Relaxed structures from a DFT study of an N vacancy near the interface of Si3N4 on GaN(1-100)

They can include metastable forms and reference structures, such as a clean host or a free molecule. Learned potentials proposed many of the starting structures, and made any amorphous part.

A periodic cell (Ga80H18N149Si50, charge -2, net moment 1 μB), relaxed in r2SCAN:
297
Lattice="12.7344 0 0 0 10.3688 0 -0.7444 -0.0573 24.4299" pbc="T T T"
Ga 4.578 2.215 0.409
Ga 7.766 2.568 0.436
Ga 10.942 2.438 0.543
N 4.561 4.514 0.548
N 1.405 9.592 0.612
N 10.82 4.457 0.748
N 7.69 4.583 0.69
N 1.247 4.682 0.689
N 10.852 9.682 0.692
N 4.885 9.565 0.779
Ga 1.577 2.57 0.944
Ga 1.278 7.699 0.906
Ga 4.568 7.7 0.916
Ga 10.836 7.727 0.941
Ga 7.71 7.695 0.956
N 7.818 9.626 0.968
N 9.325 1.945 1.538
N 6.275 1.95 1.549
Ga 12.569 10.34 1.514
Ga 3.2 0.14 1.624
N 12.476 1.906 1.584
Ga 2.937 5.12 1.57
Ga 9.374 0.012 1.734
Ga 6.081 5.094 1.671
Ga 9.266 5.121 1.734
Ga 12.43 5.16 1.705
N 2.915 7.083 1.737
Ga 6.253 0.023 1.767
N 6.125 7.028 1.842
N 9.281 7.059 1.877
N 12.406 7.112 1.859
Ga 2.77 2.56 3.218
Ga 6.107 2.547 3.403
Ga 9.291 2.547 3.433
Ga 12.468 2.525 3.442
N 12.505 9.715 3.432
N 2.942 4.549 3.464
N 6.108 4.488 3.508
N 9.281 4.488 3.549
N 12.459 4.486 3.525
Ga 2.925 7.725 3.548
N 2.965 9.658 3.486
Ga 6.112 7.745 3.605
Ga 9.294 7.745 3.64
Ga 12.465 7.766 3.622
N 6.151 9.706 3.58
N 9.34 9.708 3.556
N 4.466 1.946 4.302
Ga 4.509 -0.005 4.398
N 1.299 1.913 4.432
N 7.705 1.928 4.402
N 10.873 1.923 4.41
Ga 1.35 5.139 4.399
Ga 4.507 5.141 4.41
Ga 7.684 5.144 4.444
Ga 1.374 10.344 4.359
Ga 10.948 10.347 4.418
Ga 10.886 5.138 4.456
N 1.331 7.094 4.486
N 4.519 7.096 4.49
N 7.698 7.096 4.529
N 10.882 7.093 4.539
Ga 7.737 10.351 4.456
Ga 1.345 2.557 6.237
Ga 4.509 2.566 6.171
Ga 7.709 2.566 6.244
N 1.352 9.697 6.236
Ga 10.9 2.552 6.255
N 1.352 4.513 6.268
N 4.528 4.516 6.268
N 7.7 4.514 6.29
N 10.886 4.503 6.304
Ga 1.346 7.745 6.29
Ga 7.699 7.748 6.33
Ga 10.887 7.74 6.339
Ga 4.52 7.761 6.29
N 4.526 9.719 6.257
N 7.732 9.702 6.283
N 10.93 9.697 6.271
Ga 6.121 -0.007 7.142
N 2.946 1.935 7.179
N 6.104 1.947 7.175
N 9.305 1.925 7.197
N 12.494 1.919 7.211
Ga 9.286 5.142 7.215
Ga 12.497 5.137 7.19
Ga 2.944 5.155 7.186
Ga 6.108 5.158 7.202
N 2.935 7.11 7.219
N 6.103 7.114 7.241
N 12.49 7.092 7.224
Ga -0.212 10.336 7.179
Ga 2.93 10.35 7.156
Ga 9.33 10.34 7.163
N 9.285 7.095 7.251
Ga -0.217 2.539 9.049
Ga 2.964 2.587 9.011
Ga 6.131 2.595 9.029
Ga 9.319 2.555 9.039
N -0.23 4.491 9.04
N 2.966 4.536 9.05
Ga -0.258 7.73 9.036
Ga 2.936 7.761 9.03
N -0.2 9.684 9.029
N 2.943 9.716 9.006
N 6.133 9.731 8.967
N 9.326 9.684 8.985
N 6.126 4.539 9.055
N 9.274 4.504 9.067
Ga 9.268 7.73 9.071
Ga 6.113 7.774 9.058
Ga 4.548 0.038 9.857
Ga 7.735 -0.013 9.86
Ga 10.893 5.099 9.944
N 1.337 7.097 9.946
N 10.874 7.052 9.943
Ga 10.918 10.294 9.902
N 1.402 1.915 9.99
N 10.921 1.88 9.975
N 4.534 1.997 10.001
N 7.73 1.951 9.986
Ga 1.363 5.137 9.954
Ga 4.557 5.18 10.002
Ga 7.689 5.159 10.032
N 4.517 7.133 9.979
N 7.674 7.111 10.037
Ga 1.382 10.329 9.982
N 7.744 9.692 11.634
N 4.602 9.787 11.636
Ga 1.286 7.741 11.745
N 10.936 9.593 11.689
Ga 1.448 2.531 11.828
Ga 10.961 2.465 11.822
Ga 7.78 2.603 11.843
N 10.891 4.408 11.756
N 1.395 4.477 11.785
Ga 10.824 7.65 11.76
Ga 4.476 7.828 11.773
Ga 4.551 2.679 11.857
N 4.596 4.627 11.878
N 7.647 4.555 11.903
Ga 7.638 7.766 11.886
N 1.421 9.699 11.854
Ga 6.212 0.056 12.537
N 6.158 1.978 12.643
N -0.31 6.97 12.641
Ga 9.346 10.154 12.612
Ga -0.245 4.969 12.708
N 2.844 7.111 12.707
Ga -0.241 10.255 12.746
Ga 3.126 -0.027 12.761
N 9.368 1.744 12.786
N -0.105 1.86 12.752
Ga 9.32 4.966 12.785
Ga 2.932 5.174 12.763
N 9.261 6.949 12.767
N 5.99 7.378 12.932
N 3.024 1.936 12.978
Ga 6.108 5.305 13.038
H 6.15 2.159 13.649
N 3.835 9.18 14.143
H 11.961 9.898 14.135
Si 2.664 7.994 14.232
N 8.961 9.21 14.203
Si -0.3 7.43 14.309
N 9.303 3.895 14.372
N -0.3 4.053 14.354
N 3.159 4.355 14.417
Si 9.274 7.552 14.444
Si 5.447 8.564 14.357
N 6.364 9.982 14.367
Si 9.574 2.202 14.504
Si -0.105 2.389 14.462
N 1.052 8.464 14.623
Si 2.905 2.668 14.651
N 6.014 5.002 14.988
N 10.877 7.524 14.97
N 11.162 1.789 15.122
Si 7.871 10.053 15.18
N 1.399 2.145 15.401
N 0.288 6.301 15.434
Si 4.47 4.429 15.528
N 8.425 6.329 15.493
H 11.166 0.875 15.559
N 8.579 1.241 15.619
N 2.876 7.158 15.691
N 4.261 2.66 15.811
N 5.569 7.579 15.75
Si 9.191 4.692 15.862
Si -0.347 4.83 15.857
Si 6.761 6.313 16.034
H 10.932 7.307 15.959
Si 1.277 7.459 16.107
H 7.336 3.526 16.476
N 10.789 4.861 16.518
N 7.689 9.044 16.533
Si 4.191 7.122 16.699
H 6.711 8.823 16.695
N 2.24 0.105 16.895
N 8.27 3.566 16.886
N 4.26 5.378 16.988
H 1.599 4.872 17.118
Si 1.631 1.751 17.155
N 0.66 4.502 17.236
Si 8.671 1.887 17.298
Si 4.43 2.24 17.479
H 9.929 9.753 17.52
N 0.825 8.024 17.594
N 6.618 6.25 17.885
Si 8.562 9.456 17.923
Si 1.06 9.727 17.875
N 4.812 0.591 17.999
N 12.064 9.945 17.954
Si 10.89 5.341 18.134
N 3.848 8.103 18.085
Si 3.45 9.85 18.105
N 2.859 2.501 18.17
N 5.64 3.293 18.214
N 7.773 0.656 18.282
N 0.25 1.999 18.279
N 10.121 2.118 18.273
Si 5.37 5.091 18.255
N 10.954 7.033 18.326
Si 12.122 8.215 18.514
Si 11.514 1.044 18.723
Si 0.398 3.701 18.737
H 2.332 6.214 18.886
N 8.5 8.065 18.93
Si 6.24 0.263 19.002
N 9.359 5.135 18.978
N 11.601 4.218 19.243
Si 6.898 7.495 19.261
N 2.118 9.889 19.251
Si 9.992 3.52 19.424
Si 9.573 6.84 19.404
Si 3.424 7.013 19.437
N 6.077 8.99 19.383
N 4.759 5.845 19.711
Si 5.84 2.767 19.888
Si 2.774 2.877 19.914
N 1.586 4.167 19.92
H 7.56 4.345 19.875
N -0.094 8.403 20.113
H 5.41 8.929 20.151
N 11.053 0.456 20.364
N 6.064 1.163 20.462
N 4.358 3.253 20.479
N 7.015 3.817 20.558
Si 1.53 9.005 20.572
N 2.851 7.868 20.826
N 9.499 2.835 20.94
H -0.585 3.311 21.007
N 10.025 6.889 21.012
N 6.946 7.178 20.971
N 2.19 1.865 21.144
Si 4.769 4.784 21.12
H 7.066 6.215 21.248
H 10.718 6.165 21.232
Si 11.908 9.532 21.2
Si 1.734 4.99 21.484
H 2.945 1.369 21.617
Si 10.653 1.705 21.578
N -0.584 2.488 21.596
N 0.712 9.874 21.843
Si 8.054 3.219 21.874
N 3.34 5.149 21.883
Si 5.94 0.953 22.25
Si 0.988 2.345 22.287
N 1.159 6.426 22.34
Si 9.823 7.822 22.395
Si 6.984 8.225 22.422
H 11.561 3.921 22.477
Si 2.609 7.483 22.521
N 11.011 9.055 22.546
N 8.547 9.014 22.619
N 5.795 9.52 22.582
N 1.174 3.971 22.689
N 5.582 4.833 22.673
N 8.449 4.597 22.846
N 11.429 4.875 22.822
N 7.152 2.072 22.872
N 2.688 9.189 23.109
N 4.488 1.172 23.191
N 10.145 1.31 23.197
Si 0.297 5.255 23.443
Si 4.063 5.272 23.441
Si 9.85 10.011 23.395
Si 6.988 5.309 23.52
Si 4.248 9.848 23.487
Si 1.237 10.12 23.458
Si 9.946 5.155 23.582
N 3.758 6.917 23.638
N 6.917 7.006 23.635
N 1.071 1.44 23.721
N 9.898 6.818 23.74
H -0.035 6.869 24.063
H 7.007 9.83 24.415

A periodic cell (Ga80H18N149Si50, charge -1), relaxed in r2SCAN:
297
Lattice="12.7344 0 0 0 10.3688 0 -0.7444 -0.0573 24.4299" pbc="T T T"
H 7.695 9.954 0.001
Ga 4.545 2.573 0.268
Ga 7.754 2.611 0.447
Ga 11.004 2.447 0.549
N 4.645 4.648 0.523
Ga 1.932 2.616 0.586
N 1.425 9.6 0.64
N 7.716 4.631 0.698
N 1.325 4.658 0.69
N 10.844 9.706 0.696
N 10.848 4.467 0.753
Ga 1.277 7.689 0.925
Ga 10.849 7.741 0.94
Ga 4.537 7.82 0.93
N 4.665 9.782 0.868
Ga 7.717 7.756 0.972
N 7.744 9.697 0.988
Ga 12.569 0.012 1.516
N 6.159 2.039 1.526
N 9.336 1.968 1.53
N 12.612 1.944 1.552
Ga 2.997 5.153 1.562
Ga 9.351 0.032 1.732
Ga 9.297 5.146 1.739
Ga 12.47 5.128 1.695
Ga 6.132 5.186 1.681
Ga 2.949 0.072 1.813
Ga 6.173 0.107 1.785
N 2.928 7.098 1.757
N 6.104 7.123 1.833
N 9.284 7.09 1.877
N 12.414 7.09 1.856
Ga 2.933 2.356 3.361
Ga 12.517 2.511 3.411
Ga 6.142 2.576 3.411
Ga 9.326 2.556 3.432
N 2.964 4.399 3.394
N 12.517 9.697 3.431
N 6.133 4.515 3.495
N 9.303 4.497 3.547
N 12.484 4.467 3.514
Ga 2.934 7.678 3.591
Ga 12.479 7.739 3.623
Ga 6.117 7.754 3.621
Ga 9.309 7.753 3.647
N 2.958 9.598 3.587
N 6.151 9.717 3.582
N 9.344 9.715 3.551
N 1.34 1.887 4.431
N 4.564 1.905 4.391
N 7.733 1.935 4.388
N 10.915 1.917 4.391
Ga 1.378 5.071 4.384
Ga 4.517 5.089 4.403
Ga 1.35 10.306 4.419
Ga 10.956 10.339 4.417
Ga 10.912 5.129 4.455
Ga 7.71 5.151 4.454
N 1.343 7.033 4.489
N 4.528 7.048 4.499
N 7.707 7.102 4.526
N 10.895 7.085 4.537
Ga 4.541 10.32 4.458
Ga 7.747 10.355 4.457
Ga 4.549 2.545 6.239
Ga 10.924 2.538 6.247
Ga 7.732 2.555 6.247
Ga 1.367 2.534 6.252
N 1.376 4.484 6.259
N 4.542 4.493 6.265
N 7.716 4.503 6.286
N 10.905 4.488 6.296
Ga 1.356 7.704 6.3
Ga 4.533 7.721 6.309
Ga 7.714 7.74 6.335
Ga 10.9 7.726 6.341
N 1.355 9.662 6.265
N 4.542 9.679 6.29
N 7.743 9.695 6.279
N 10.94 9.684 6.266
N 2.964 1.905 7.192
N 6.142 1.927 7.199
N 9.328 1.913 7.187
N 12.514 1.898 7.206
Ga 2.959 5.13 7.196
Ga 6.127 5.142 7.208
Ga 9.305 5.129 7.216
Ga 12.514 5.115 7.188
N 2.945 7.082 7.226
N 6.122 7.096 7.245
N 9.298 7.082 7.246
N 12.499 7.069 7.225
Ga -0.21 10.314 7.198
Ga 2.94 10.319 7.179
Ga 6.142 10.34 7.163
Ga 9.343 10.328 7.165
Ga 9.335 2.541 9.039
Ga 2.976 2.566 9.028
N -0.216 4.473 9.034
Ga -0.249 7.71 9.041
Ga 2.946 7.74 9.04
N -0.193 9.665 9.038
N 2.953 9.694 9.02
N 6.148 9.712 8.979
N 9.337 9.67 8.983
Ga -0.204 2.522 9.052
Ga 6.154 2.58 9.052
N 2.979 4.515 9.052
N 6.138 4.523 9.055
N 9.287 4.489 9.061
Ga 9.279 7.715 9.071
Ga 6.126 7.756 9.067
Ga 4.561 0.021 9.866
Ga 10.905 5.084 9.943
N 10.883 7.036 9.939
N 1.346 7.079 9.945
Ga 7.751 10.342 9.869
Ga 10.925 10.279 9.911
N 1.411 1.896 9.994
N 7.752 1.936 9.993
N 10.934 1.865 9.973
N 4.549 1.98 10.007
Ga 1.373 5.119 9.956
Ga 7.702 5.145 10.034
Ga 4.571 5.163 10.007
N 4.529 7.115 9.98
N 7.688 7.096 10.036
Ga 1.389 10.311 9.992
N 7.755 9.679 11.639
N 4.611 9.773 11.641
Ga 1.292 7.728 11.745
N 10.942 9.578 11.694
Ga 1.455 2.517 11.832
Ga 10.968 2.451 11.824
N 10.897 4.393 11.751
N 1.402 4.462 11.784
Ga 10.828 7.637 11.757
Ga 4.485 7.815 11.775
Ga 7.794 2.592 11.851
Ga 4.562 2.667 11.865
N 7.655 4.544 11.901
N 4.606 4.613 11.879
Ga 7.646 7.754 11.889
N 1.426 9.685 11.857
Ga 6.222 0.046 12.539
N 6.17 1.967 12.646
N -0.306 6.954 12.629
Ga 9.355 10.142 12.622
Ga -0.239 4.955 12.705
N 2.852 7.099 12.701
N 9.377 1.732 12.79
N -0.1 1.847 12.752
Ga 9.329 4.957 12.783
Ga 2.94 5.164 12.759
N 9.266 6.94 12.766
Ga -0.234 10.241 12.754
Ga 3.133 10.332 12.763
N 5.998 7.368 12.932
N 3.031 1.926 12.978
Ga 6.118 5.297 13.04
H 6.162 2.144 13.652
N 3.838 9.17 14.143
H 11.959 9.896 14.143
Si 2.668 7.983 14.224
N 8.962 9.202 14.213
Si -0.297 7.416 14.295
N 9.299 3.886 14.369
N -0.312 4.043 14.35
N 3.163 4.351 14.413
Si 9.277 7.545 14.442
Si 5.451 8.559 14.355
N 6.367 9.976 14.368
Si 9.578 2.194 14.508
Si -0.107 2.382 14.46
Si 2.91 2.664 14.648
N 1.054 8.452 14.605
N 6.02 5.001 14.99
N 10.883 7.514 14.959
N 11.164 1.782 15.128
Si 7.871 10.047 15.186
N 1.399 2.151 15.397
N 0.292 6.286 15.416
Si 4.475 4.428 15.522
N 8.426 6.328 15.493
H 11.168 0.867 15.564
N 8.578 1.237 15.625
N 2.874 7.151 15.685
N 5.571 7.577 15.749
N 4.271 2.657 15.803
Si 9.184 4.689 15.854
Si -0.353 4.824 15.852
H 10.939 7.302 15.949
Si 6.764 6.316 16.036
Si 1.273 7.448 16.09
H 7.33 3.523 16.453
N 10.782 4.859 16.512
N 7.68 9.049 16.546
Si 4.191 7.121 16.69
H 6.703 8.822 16.697
N 2.23 0.119 16.888
N 8.256 3.569 16.88
N 4.261 5.377 16.983
Si 1.619 1.766 17.147
H 1.597 4.871 17.11
N 0.655 4.51 17.236
Si 8.657 1.893 17.298
Si 4.426 2.247 17.469
N 0.791 8.03 17.56
H 9.908 9.764 17.557
Si 1.039 9.73 17.844
N 6.611 6.264 17.893
Si 8.536 9.469 17.942
N 12.045 9.962 17.931
N 4.789 0.604 18.013
N 2.854 2.526 18.145
Si 10.863 5.357 18.12
N 3.841 8.106 18.074
Si 3.431 9.851 18.097
N 5.627 3.298 18.226
Si 5.371 5.098 18.249
N 7.75 0.672 18.294
N 0.242 2.016 18.279
N 10.109 2.129 18.274
N 10.9 7.052 18.294
Si 12.08 8.225 18.464
Si 11.507 1.058 18.713
Si 0.384 3.721 18.739
H 2.33 6.211 18.853
Si 6.217 0.284 19.014
N 9.335 5.145 18.972
N 8.462 8.085 18.961
N 11.584 4.245 19.237
N 2.084 9.862 19.23
Si 6.86 7.518 19.282
Si 9.973 3.534 19.414
Si 9.54 6.852 19.395
Si 3.417 7.009 19.413
N 6.042 9.015 19.393
N 4.758 5.858 19.705
Si 5.816 2.783 19.897
Si 2.769 2.893 19.874
N 1.588 4.186 19.926
H 7.527 4.372 19.883
N -0.148 8.372 20.07
H 5.345 8.949 20.132
N 11.042 0.453 20.358
N 6.039 1.185 20.484
N 4.332 3.274 20.498
Si 1.48 8.948 20.518
N 6.979 3.851 20.572
N 2.822 7.853 20.802
N 9.462 2.843 20.927
N 2.13 1.822 21.022
H 12.066 3.404 20.987
N 9.984 6.903 21.01
N 6.883 7.239 21.006
Si 4.788 4.804 21.119
H 10.694 6.195 21.222
Si 11.866 9.501 21.172
H 6.931 6.277 21.303
H 2.819 1.212 21.446
N -0.629 2.537 21.508
Si 1.772 4.987 21.493
Si 10.626 1.715 21.554
N 0.682 9.773 21.815
Si 8.038 3.251 21.877
N 3.372 5.214 21.904
Si 0.943 2.319 22.153
Si 5.903 1.018 22.274
N 1.19 6.406 22.373
Si 9.777 7.837 22.395
H 11.57 3.917 22.501
Si 2.627 7.515 22.503
Si 6.935 8.286 22.452
N 10.978 9.061 22.54
N 8.514 9.049 22.636
N 1.201 3.92 22.669
N 5.619 4.902 22.663
N 5.744 9.604 22.672
N 8.469 4.622 22.849
N 7.126 2.122 22.891
N 11.461 4.872 22.852
N 2.681 9.229 23.09
N 4.439 1.293 23.211
N 10.149 1.332 23.188
Si 0.338 5.227 23.44
Si 4.137 5.409 23.428
Si 9.838 10.036 23.392
Si 1.196 10.073 23.407
Si 7.026 5.359 23.527
Si 4.166 9.982 23.528
N 0.963 1.366 23.554
Si 9.966 5.169 23.588
N 3.805 7.041 23.638
N 9.892 6.832 23.741
N 6.911 7.054 23.659
H 0.002 6.869 24.071

A periodic cell (Ga80H18N149Si50, net moment 1 μB), relaxed in r2SCAN:
297
Lattice="12.7344 0 0 0 10.3688 0 -0.7444 -0.0573 24.4299" pbc="T T T"
Ga 4.783 2.356 0.315
Ga 7.812 2.577 0.433
Ga 10.934 2.438 0.529
N 4.531 4.398 0.514
N 1.444 9.631 0.64
N 1.266 4.618 0.701
N 7.685 4.585 0.692
N 10.851 9.679 0.7
N 10.821 4.454 0.75
N 4.809 9.637 0.819
Ga 1.483 2.554 0.864
Ga 1.282 7.705 0.918
Ga 4.558 7.722 0.93
Ga 10.834 7.72 0.939
Ga 7.712 7.693 0.955
N 7.792 9.63 0.972
N 9.33 1.939 1.542
N 6.263 1.966 1.549
Ga 12.543 10.33 1.535
Ga 3.129 0.043 1.625
N 12.49 1.907 1.581
Ga 2.927 5.131 1.581
Ga 9.365 0.002 1.74
Ga 6.093 5.094 1.68
Ga 9.269 5.125 1.74
Ga 12.425 5.154 1.706
Ga 6.247 0.03 1.788
N 6.106 7.03 1.833
N 2.915 7.083 1.75
N 9.278 7.062 1.877
N 12.415 7.109 1.853
Ga 2.85 2.552 3.314
Ga 9.3 2.549 3.445
Ga 6.124 2.559 3.432
N 2.943 4.524 3.442
N 12.506 9.713 3.431
Ga 12.469 2.536 3.456
N 6.104 4.495 3.504
N 9.282 4.488 3.548
N 12.464 4.49 3.52
N 2.964 9.701 3.455
Ga 2.924 7.735 3.561
Ga 6.113 7.739 3.613
Ga 9.295 7.744 3.647
Ga 12.462 7.76 3.627
N 6.15 9.705 3.58
N 9.338 9.706 3.555
N 4.49 1.94 4.32
Ga 4.524 -0.011 4.421
N 1.327 1.92 4.402
N 7.71 1.926 4.397
N 10.886 1.92 4.404
Ga 1.346 5.142 4.407
Ga 4.508 5.146 4.421
Ga 1.359 10.344 4.378
Ga 10.942 10.342 4.429
Ga 7.692 5.146 4.456
Ga 10.885 5.139 4.466
N 1.339 7.1 4.481
N 4.508 7.103 4.487
N 7.694 7.096 4.525
N 10.884 7.093 4.535
Ga 7.742 10.347 4.468
Ga 1.354 2.559 6.243
Ga 4.521 2.568 6.207
N 1.357 9.697 6.226
Ga 7.716 2.563 6.257
Ga 10.904 2.551 6.265
N 1.358 4.512 6.256
N 4.529 4.517 6.26
N 7.701 4.51 6.287
N 10.889 4.501 6.3
Ga 1.347 7.741 6.303
Ga 7.702 7.745 6.339
Ga 10.888 7.737 6.346
Ga 4.522 7.755 6.307
N 4.524 9.713 6.252
N 7.732 9.699 6.281
N 10.932 9.694 6.267
Ga 6.124 -0.013 7.153
N 2.949 1.933 7.174
N 6.111 1.942 7.176
N 9.31 1.92 7.191
N 12.506 1.916 7.195
Ga 9.289 5.139 7.224
Ga 12.499 5.135 7.196
Ga 2.945 5.154 7.198
Ga 6.113 5.156 7.213
N 2.935 7.108 7.218
N 6.105 7.112 7.238
N 9.287 7.092 7.246
N 12.492 7.089 7.219
Ga -0.211 10.332 7.186
Ga 2.931 10.347 7.169
Ga 9.332 10.335 7.171
Ga 2.966 2.584 9.022
Ga 6.136 2.592 9.044
Ga 9.323 2.551 9.045
N -0.226 4.486 9.033
N 2.968 4.532 9.045
Ga -0.257 7.725 9.042
Ga 2.938 7.756 9.04
N -0.196 9.68 9.023
N 2.944 9.712 9.003
N 6.134 9.726 8.965
N 9.328 9.679 8.981
Ga -0.212 2.535 9.051
N 6.128 4.535 9.052
N 9.277 4.499 9.063
Ga 9.27 7.725 9.076
Ga 6.115 7.769 9.068
Ga 4.551 0.033 9.864
Ga 7.738 -0.018 9.865
Ga 10.896 5.095 9.947
N 10.877 7.047 9.938
N 1.338 7.093 9.944
Ga 10.92 10.289 9.905
N 1.403 1.909 9.986
N 7.735 1.945 9.985
N 10.927 1.875 9.967
N 4.537 1.992 9.999
Ga 1.364 5.133 9.958
Ga 4.56 5.176 10.008
Ga 7.692 5.154 10.037
N 4.518 7.128 9.978
N 7.676 7.106 10.034
Ga 1.383 10.324 9.989
N 7.746 9.687 11.633
N 4.604 9.781 11.636
Ga 1.287 7.737 11.748
N 10.938 9.587 11.685
Ga 1.449 2.527 11.83
Ga 10.964 2.46 11.823
Ga 7.785 2.598 11.849
N 10.893 4.402 11.752
N 1.397 4.472 11.782
Ga 10.825 7.645 11.761
Ga 4.477 7.823 11.778
Ga 4.554 2.675 11.862
N 4.598 4.622 11.877
N 7.649 4.55 11.901
Ga 7.641 7.762 11.891
N 1.422 9.694 11.852
Ga 6.215 0.052 12.539
N 6.161 1.973 12.642
N -0.309 6.966 12.639
Ga 9.349 10.149 12.613
N -0.104 1.854 12.749
Ga -0.244 4.966 12.708
N 2.845 7.107 12.706
Ga -0.239 10.249 12.747
Ga 3.129 -0.031 12.762
N 9.371 1.74 12.784
Ga 9.323 4.963 12.786
Ga 2.933 5.172 12.763
N 9.263 6.945 12.765
N 5.992 7.373 12.932
N 3.026 1.932 12.975
Ga 6.112 5.303 13.037
H 6.153 2.153 13.648
N 3.837 9.176 14.143
H 11.955 9.89 14.133
Si 2.665 7.992 14.232
N 8.961 9.208 14.202
Si -0.299 7.429 14.307
N 9.305 3.892 14.372
N -0.302 4.049 14.352
N 3.162 4.353 14.415
Si 9.276 7.55 14.442
Si 5.449 8.563 14.357
N 6.365 9.98 14.368
Si 9.577 2.199 14.504
Si -0.106 2.386 14.459
Si 2.909 2.665 14.646
N 1.053 8.463 14.623
N 6.018 5.001 14.987
N 10.878 7.521 14.968
N 11.163 1.784 15.124
Si 7.873 10.05 15.18
N 1.401 2.144 15.397
N 0.287 6.299 15.433
H 11.167 0.862 15.544
Si 4.473 4.428 15.522
N 8.429 6.328 15.493
N 8.579 1.239 15.622
N 2.876 7.156 15.692
N 4.268 2.657 15.806
N 5.574 7.579 15.752
Si 9.191 4.691 15.86
Si -0.35 4.829 15.852
Si 6.766 6.312 16.027
H 10.934 7.296 15.955
Si 1.276 7.455 16.105
H 7.34 3.522 16.459
N 10.789 4.857 16.522
N 7.691 9.046 16.538
Si 4.194 7.121 16.692
H 6.715 8.812 16.69
N 2.24 0.105 16.895
N 8.265 3.567 16.886
N 4.263 5.376 16.986
Si 1.63 1.751 17.141
H 1.598 4.873 17.115
N 0.658 4.504 17.234
Si 8.665 1.888 17.294
Si 4.434 2.24 17.469
H 9.929 9.759 17.538
N 0.825 8.021 17.596
N 6.624 6.253 17.887
Si 8.559 9.459 17.927
Si 1.058 9.726 17.869
N 4.808 0.594 18.011
N 12.062 9.943 17.961
Si 10.891 5.337 18.135
N 3.85 8.102 18.084
Si 3.448 9.849 18.1
N 2.861 2.505 18.157
N 5.636 3.292 18.224
Si 5.378 5.093 18.244
N 7.769 0.66 18.294
N 0.25 1.997 18.273
N 10.115 2.116 18.279
N 10.953 7.029 18.334
Si 12.12 8.213 18.51
Si 11.512 1.047 18.712
Si 0.39 3.697 18.723
H 2.326 6.21 18.897
N 8.495 8.069 18.943
Si 6.237 0.263 19.003
N 9.358 5.132 18.985
N 11.6 4.211 19.253
Si 6.892 7.497 19.258
N 2.115 9.883 19.25
Si 9.989 3.517 19.419
Si 9.568 6.84 19.398
Si 3.426 7.014 19.424
N 6.073 8.993 19.395
N 4.766 5.853 19.701
Si 5.827 2.772 19.891
Si 2.776 2.878 19.884
N 1.579 4.158 19.917
H 7.548 4.345 19.876
N -0.1 8.402 20.118
H 5.357 8.919 20.114
N 11.063 0.469 20.372
N 6.051 1.167 20.478
N 4.345 3.261 20.496
N 7.002 3.825 20.568
Si 1.524 8.992 20.558
N 2.853 7.866 20.829
N 9.5 2.836 20.949
H -0.567 3.268 20.996
N 10.01 6.887 21.015
N 6.926 7.189 20.981
N 2.175 1.842 21.091
Si 4.777 4.801 21.101
H 10.719 6.176 21.221
Si 11.905 9.535 21.197
H 7.117 6.236 21.256
H 2.897 1.264 21.506
Si 1.737 4.989 21.456
Si 10.652 1.705 21.583
N -0.583 2.489 21.649
N 0.715 9.867 21.849
Si 8.055 3.227 21.868
N 3.344 5.21 21.856
Si 5.946 0.969 22.246
Si 1.019 2.336 22.257
N 1.146 6.41 22.335
Si 9.819 7.823 22.392
Si 6.972 8.232 22.421
H 11.575 3.896 22.485
Si 2.618 7.44 22.505
N 8.538 9.017 22.636
N 11.007 9.06 22.55
N 5.777 9.545 22.623
N 1.226 3.956 22.686
N 5.569 4.819 22.683
N 11.447 4.851 22.848
N 7.149 2.08 22.884
N 8.447 4.599 22.854
N 2.702 9.167 23.118
N 4.474 1.203 23.213
N 10.147 1.311 23.211
Si 0.318 5.22 23.427
Si 4.049 5.251 23.42
Si 9.845 10.011 23.397
Si 1.262 10.11 23.437
Si 6.984 5.314 23.516
Si 4.23 9.872 23.496
Si 9.952 5.154 23.578
N 6.899 7.01 23.637
N 1.182 1.447 23.711
N 9.904 6.817 23.739
N 3.721 6.88 23.69
H 0.027 6.852 24.077
H 6.99 9.833 24.417
